Calculated properties

| formula | symmetry | experiment | functional | result |
|---|---|---|---|---|
| (110) B2 AuZn surface | Pm3̄m, #221 | - | the study of adsorption in BEEF-vdW (on RPBE's structures) | σ(E_ads) of OH from the BEEF-vdW ensemble 0.39 eV; BEEF-vdW ensemble uncertainty in the Cl adsorption energy 0.28 eV; Bayesian error estimate (BEEF-vdW) for the difference in chlorine and OH adsorption energies 0.15 eV |
| Rb₃YO₃ | C2/m, #12 | - | DFT (r2SCAN) | electronic part of the relative permittivity at the r²SCAN level 2.87 |
| zircon-type yttrium orthovanadate | - | density 4.25 g/cm³ (zircon, calculated from X-ray cell) | DFT (r2SCAN) | ρ 4.24 g/cm³; crystal binding energy relative to isolated atoms 6.65 eV atom⁻¹ |
| (201) V₆NiSi surface | Pm3̄, #200 | - | DFT (r2SCAN) | surface energy γ 2.70 J/m² |
| Pd₅Ge | C2/m, #12 | - | DFT (r2SCAN) | volume per atom 15.0 A^3/atom |
| (100) Sc₃CuN surface | Imma, #74 | - | DFT (r2SCAN) | surface energy γ 1.68 J/m² |
| (411) Fe₅Zn₄ surface | I4/mmm, #139 | - | DFT (r2SCAN) | surface energy γ 1.76 J/m² |
| β-gallium(III) oxide | C2/m, #12 | band gap 4.8 eV | an optimally tuned hybrid with spin-orbit coupling | calculated band gap E_g 5.19 eV |